Simulation summary

crystal & space group & theory & remark & ΔH_mix relative to SrPtAl₆ (P4/mmm) and SrAuAl₆ (P4/mmm) [meV/atom] \\
\hline
Sr2PtAuAl12 & I4/mmm & r2SCAN+SOC & doubtful: it includes the strain energy of another functional's geometry & -7.503 \\